Ti3Cu2Pb3 (P-62m)
functional: r²SCAN
volume per atom: 19 Å³ per atom